At the r²SCAN on r²SCAN+rVV10 geometries level, an O atom (in C6MoO6; bonded to C, and to 2 Ta of the surface; one of 2 alike) of reacted Mo(CO)6 (split into C5MoO5 (on Ta) and CO (on Ta)) on bare θ-TaN(0001), ending in Ta (surface coverage 1.12 nm⁻²) (remark: the surface is metastable, as it has a lower form; other products may be lower) shows a Bader charge of O (ground state) of -1.20 e, a Bader charge of O (with the core hole, counting its charge) of -0.79 e, an adsorbate's gain of Bader electrons with the core hole (which overstates the charge transfer) of 0.87 and a range of the initial-state O 1s shifts over the like atoms (highest less lowest) of 0.22 eV.
At the r²SCAN on r²SCAN+rVV10 geometries level, an O atom (bonded to O, and to Si of the surface) of intact adsorbed O2 on buckled-dimer Si0.5Ge0.5(100)p(2×2) surface without adsorbates (surface coverage 0.82 nm⁻²) (remark: one random arrangement of the alloy; at best metastable, as a reacted form is lower) shows a Bader charge of O (ground state) of -0.83 e.
At the r²SCAN level, the tantalum-vacancy pair (Ta_{Hf}–V_{O}) in HfZrO4 (hafnium zirconate) (space group Pc) (polar orthorhombic phase, Hf and Zr in alternate (001) planes, charge -1, on the O site with 2 Hf at 2.12 to 2.24 Å and 2 Zr at 2.15 to 2.26 Å, atom: O with 1 Ta at 1.96 Å and 2 Zr at 2.08 to 2.14 Å, 2.0 Å from the defect) (remark: the vacancy's electrons may be shared out unevenly) shows a Bader charge of O (ground state) of -1.30 e and a change in the Bader charge of O (from the perfect crystal) of 0.02 e.
According to r²SCAN, the gallium-molybdenum pair (Ga_{In}–Mo_{In}) in bixbyite diindium trioxide (charge state +3, at the In site coordinated by 6 O at 2.13–2.23 Å) has a Bader charge of O (one atom 1.1 Å from the defect's centre) of -1.07 e, a Bader charge of O (one atom 2.5 Å from the defect's centre, the lower in value of 2 sorts there) of -1.27 e, a Bader charge of O (one atom 2.5 Å from the defect's centre, the higher in value of 2 sorts there) of -1.15 e, a Bader charge of O (one atom 2.6 Å from the defect's centre, the lower in value of 2 sorts there) of -1.28 e, a Bader charge of O (one atom 2.6 Å from the defect's centre, the higher in value of 2 sorts there) of -1.13 e and a Bader charge of O (one atom 2.7 Å from the defect's centre) of -1.28 e.
According to r²SCAN on r²SCAN+rVV10 geometries, an O atom (in CH3O; bonded to C, and to 3 Ti of the surface) of reacted MeOH (split into CH3O (on Ti) and H (on Ti)) on bare Ti(0001) (coverage 0.84 per nm²) (remark: other products may be lower) has a Bader charge of O (ground state) of -1.31 e, a Bader charge of O (with the core hole, counting its charge) of -0.82 e and an adsorbate's gain of Bader electrons with the core hole (which overstates the charge transfer) of 0.39.
According to r²SCAN, the calcium-tantalum pair (Ca_{Hf}–Ta_{Hf}) in m-hafnium(IV) oxide (charge state -1) has a Bader charge of O (one atom 1.3 Å from the defect's centre) of -1.24 e, a Bader charge of O (one atom 1.4 Å from the defect's centre) of -1.22 e, a Bader charge of O (one atom 2.4 Å from the defect's centre) of -1.26 e, a Bader charge of O (one atom 2.6 Å from the defect's centre) of -1.28 e, a Bader charge of O (one atom 2.7 Å from the defect's centre) of -1.35 e and a Bader charge of O (one atom 2.8 Å from the defect's centre) of -1.33 e.
At the r²SCAN on r²SCAN+rVV10 geometries level, a surface O atom (bonded to Al, and to In of the adsorbate; accepting an H bond from N, accepting an H bond from O; level with the adsorbate-free surface's top heavy atom) beside the adsorbed product of the step O-H* + InMe3 → O-InMe2* + CH4 on AlN(10-10) with one OH on each surface Al atom and one H on each surface N atom (surface coverage 1.08 nm⁻²) (remark: the surface is metastable, as it has a lower form; the product may have lower forms) shows a Bader charge of O (ground state) of -1.50 e and a Bader charge of O (with the core hole, counting its charge) of -0.86 e.
According to r²SCAN on r²SCAN+rVV10 geometries, a surface O atom (bonded to H and Zn, and to Zr of the adsorbate; accepting an H bond from O; 0.1 Å above the adsorbate-free surface's top heavy atom) beside the adsorbed product of the step O-H* + Zr(NMe2)4 → O-Zr(NMe2)3* + HNMe2 on hydroxylated ZnO(10-10) surface of wurtzite with 3.0 terminal OH, 3.0 bridging OH and 3.0 H2O molecules per nm² (surface coverage 0.75 nm⁻²) (remark: the product may have lower forms) has a Bader charge of O (ground state) of -1.36 e and a Bader charge of O (with the core hole, counting its charge) of -0.85 e.
At the r²SCAN level, O on P's site next to interstitial H in zinc-blende GaP (space group F-43m) (charge +2, atom: O with 1 H at 0.98 Å and 2 Ga at 2.06 Å, part of the defect) shows a Bader charge of O (ground state) of -1.21 e.
At the r²SCAN on r²SCAN+rVV10 geometries level, a surface O atom (bonded to O and 2 Ti; 1.3 Å below the adsorbate-free surface's top heavy atom) beside reacted F2 (split into 2 × F (on Ti)) on hydroxylated anatase TiO2(001) surface (4.7 terminal OH/nm²) (surface coverage 0.78 nm⁻²) (remark: the real surface's full reconstruction is left out; other products may be lower; less sure, as electrons probably drifted into a level that the hole pulls down) shows a Bader charge of O (with the core hole, counting its charge) of -0.41 e.
At the r²SCAN on r²SCAN+rVV10 geometries level, an O atom (in C2H5OSb; bonded to C and Sb) of the adsorbed product of the step O-H* + O-Sb(OEt)2* → (O)2Sb(OEt)* + EtOH (earlier: Sb(OEt)3 binds at O-H and loses OEt as EtOH) on OH-terminated amorphous SiO2 (4.1 OH nm⁻²) (surface coverage 0.69 nm⁻²) (remark: one small patch, and a learned potential made the glass; the surface is metastable, as it has a lower form; the product may have lower forms) shows a Bader charge of O (ground state) of -1.17 e.
According to r²SCAN on r²SCAN+rVV10 geometries, a surface O atom (bonded to 3 La, and to Si of the adsorbate; 0.6 Å above the adsorbate-free surface's top heavy atom) beside reacted SiCl4 (split into Cl3Si (on La and O) and Cl (on La)) on pristine (0001) facet of hexagonal-phase La2O3 (surface coverage 0.83 nm⁻²) (remark: other products may be lower; a little less sure, as it converged slowly) has a Bader charge of O (with the core hole, counting its charge) of -0.91 e.
According to r²SCAN on r²SCAN+rVV10 geometries, a surface O atom (bonded to H and Zr, and to Si of the adsorbate; 0.2 Å above the adsorbate-free surface's top heavy atom) beside intact adsorbed SiH2Cl2 on hydroxylated monoclinic ZrO2 (-111) facet with 4.5 μ-OH groups per nm² (surface coverage 0.75 nm⁻²) (remark: at best metastable, as a reacted form is lower; a bond of the surface opens) has a Bader charge of O (ground state) of -1.44 e and a Bader charge of O (with the core hole, counting its charge) of -0.89 e.
At the r²SCAN level, Rh on Ti's site in tetragonal SrTiO3 (space group I4/mcm) (charge -1) shows a Bader charge of O (mean over 6 atoms 2.0 Å from the defect's centre) of -1.22 e, a Bader charge of Sr (mean over 8 atoms 3.4 Å from the defect's centre) of 1.62 e and a Bader charge of Ti (mean over 3 atoms 3.9 Å from the defect's centre) of 2.27 e.
At the r²SCAN on r²SCAN+rVV10 geometries level, an O atom (in CHO2; bonded to C; accepting an H bond from O) of reacted HCOOH (split into CHO2 (on Ga) and H (on O)) on hydroxylated β-Ga2O3(010) surface with 5.8 terminal and 5.8 bridging OH groups per nm² (surface coverage 0.73 nm⁻²) (remark: other products may be lower) shows a Bader charge of O (ground state) of -1.21 e, a Bader charge of O (with the core hole, counting its charge) of -0.69 e and an adsorbate's gain of Bader electrons with the core hole (which overstates the charge transfer) of 0.22.
At the r²SCAN level, an additional O atom in a-Ti42Si8N50 (in one cell, at the most stable site, with nearby atoms Si 1.64, Ti 2.10, Ti 2.21 Å away) (remark: a most stable site has a host atom moved to another place, and a lower one may have been missed; a learned potential made the glass) shows a Bader charge of O of -1.53 e, a rough partial volume of O of 4.9 Å³ and a largest displacement of a host atom (one of N) of 3.00 Å.
According to r²SCAN on r²SCAN+rVV10 geometries, an O atom (bonded to 2 Si of the surface) of adsorbed atomic O on amorphous Si3N4 with 4.3 F and 4.3 NH per nm² (coverage 0.86 per nm²) (remark: one small patch, and a learned potential made the glass; the surface is metastable, as it has a lower form; a bond of the surface opens) has a Bader charge of O (ground state) of -1.63 e, a Bader charge of O (with the core hole, counting its charge) of -0.92 e and an adsorbate's gain of Bader electrons with the core hole (which overstates the charge transfer) of 0.29.
At the r²SCAN level, the germanium-vacancy pair (Ge_{Y}–V_{O}) in cubic yttrium sesquioxide (charge state -1, at the Y site coordinated by 6 O at 2.25–2.33 Å) shows a Bader charge of O (one atom 3.5 Å from the defect's centre) of -1.49 e, a Bader charge of Y (one atom 3.6 Å from the defect's centre) of 2.15 e, a Bader charge of O (one atom 3.6 Å from the defect's centre) of -1.42 e, a Bader charge of O (one atom 3.7 Å from the defect's centre) of -1.49 e, a Bader charge of Y (one atom 3.7 Å from the defect's centre) of 2.16 e and a Bader charge of Y (one atom 4.1 Å from the defect's centre) of 2.21 e.
At the r²SCAN level, a substitutional mercury impurity at the germanium site in argutite (germanium(IV) oxide) (charge -2, atom: O with 2 Ge at 1.79 to 1.80 Å and 1 Hg at 2.19 Å, 2.2 Å from the defect) shows a Bader charge of O (ground state) of -1.28 e and a change in the Bader charge of O (from the perfect crystal) of 0.01 e.
At the r²SCAN level, the aluminum-phosphorus pair (Al_{Si}–P_{Si}) in zircon-type ZrSiO4 (charge state 0) shows a Bader charge of O (one atom 1.8 Å from the defect's centre) of -1.49 e, a Bader charge of O (one atom 1.9 Å from the defect's centre) of -1.42 e, a Bader charge of O (mean over 2 atoms 2.0 Å from the defect's centre) of -1.49 e, a Bader charge of O (mean over 2 atoms 2.1 Å from the defect's centre) of -1.42 e, a Bader charge of Zr (mean over 2 atoms 2.8 Å from the defect's centre) of 2.74 e and a Bader charge of O (one atom 3.3 Å from the defect's centre) of -1.49 e.
According to r²SCAN, an O atom (bonded to 3 Hf at 2.03 to 2.08 Å; 0.2 Å from the defect's centre; 4.2 Å into the monoclinic HfO2(010) from the electrode's outer plane) at an O vacancy (4.1 Å into the monoclinic HfO2(010) from the electrode's outer plane) in a stack of monoclinic HfO2(010) sandwiched between TiN(001) electrodes with an excess of 7.5 O atoms/nm² (remark: one small model of the interface; includes a wider rearrangement of the stack; atoms move off their sites; the defect has rebonded away from its first site; a lower structure may be missing) has a Bader charge of O (ground state) of -1.33 e and a gain of electrons on the atom with a core hole (in the bands within about 1 eV of the Fermi level) of 0.00.
According to r²SCAN on r²SCAN+rVV10 geometries, a surface O atom (bonded to H and Si, and to Sn of the adsorbate; donating an H bond to O; level with the adsorbate-free surface's top heavy atom) beside intact adsorbed SnCl4 on Si(100)-(2×1) with one OH and one H coadsorbed on each dimer in a non-alternating arrangement along the row (surface coverage 0.85 nm⁻²) (remark: the surface is metastable, as it has a lower form; at best metastable, as a reacted form is lower) has a Bader charge of O (ground state) of -1.49 e and a Bader charge of O (with the core hole, counting its charge) of -0.93 e.
At the r²SCAN on r²SCAN+rVV10 geometries level, an O atom (in CO; bonded to C) of reacted Mo(CO)6 (split into C5MoO5 (on Cu) and CO (on Cu)) on clean Cu(100) (surface coverage 0.99 nm⁻²) (remark: other products may be lower) shows a Bader charge of O (ground state) of -1.06 e, a Bader charge of O (with the core hole, counting its charge) of -0.73 e and an adsorbate's gain of Bader electrons with the core hole (which overstates the charge transfer) of 1.02.
According to r²SCAN, the calcium-hafnium pair (Ca_{Al}–Hf_{Al}) in alpha-aluminum(III) oxide (space group R-3c) (charge state -2) has a Bader charge of O (one atom 3.9 Å from the defect's centre) of -1.64 e.
At the r²SCAN level, the nitrogen-zirconium pair (N_{O}–Zr_{Sc}) in cubic scandium sesquioxide (space group Ia-3) (charge 0, on the Sc site with 6 O at 2.08 to 2.16 Å, atom: O with 1 Zr at 2.09 Å and 3 Sc at 2.13 to 2.20 Å, 2.1 Å from the defect) shows a Bader charge of O (ground state) of -1.38 e and a change in the Bader charge of O (from the perfect crystal) of 0.00 e.
At the r²SCAN on r²SCAN+rVV10 geometries level, an O atom (in C3NiO3; bonded to C, and to W of the surface; one of 2 alike) of the adsorbed product of the step Ni(CO)4 → Ni(CO)3* + CO* on clean W(110) (surface coverage 0.88 nm⁻²) (remark: the product may have lower forms) shows a Bader charge of O (ground state) of -1.13 e, a Bader charge of O (with the core hole, counting its charge) of -0.75 e, an adsorbate's gain of Bader electrons with the core hole (which overstates the charge transfer) of 0.85 and a range of the initial-state O 1s shifts over the like atoms (highest less lowest) of 0.27 eV.
At the r²SCAN level, an extra O atom in amorphous ZrB2 (in one cell, at the most stable site, with nearby atoms Zr 2.15, Zr 2.16, Zr 2.16, Zr 2.30, Zr 2.49 Å away) (remark: a most stable site has a host atom moved to another place, and a lower one may have been missed; a learned potential made the glass) shows a Bader charge of O of -1.39 e, a rough partial volume of O of 8.8 Å³ and a largest displacement of a host atom (one of B) of 1.70 Å.
According to r²SCAN on r²SCAN+rVV10 geometries, an O atom (bonded to C, and to Si of the surface) of intact adsorbed HCHO on clean NiSi(010) surface (indexed in Pnma with b as the shortest axis) (surface coverage 0.89 nm⁻²) (remark: the thin slab distorts; the surface is metastable, as it has a lower form) has a Bader charge of O (ground state) of -1.36 e, a Bader charge of O (with the core hole, counting its charge) of -0.82 e and an adsorbate's gain of Bader electrons with the core hole (which overstates the charge transfer) of 0.44.
At the r²SCAN level, an O atom (bonded to 3 Zr at 2.14 to 2.18 Å; 2.4 Å from the defect's centre; 3.9 Å into the amorphous ZrO2 from the electrode's outer plane) at an O vacancy (1.9 Å into the amorphous ZrO2 from the electrode's outer plane) in a stack of amorphous ZrO2 between TiN(001) electrodes with 5.2 more O per nm² (remark: one small model of the interface; a lower structure may be missing) shows a Bader charge of O (ground state) of -1.37 e and a gain of electrons on the atom with a core hole (in the bands within about 1 eV of the Fermi level) of 0.00.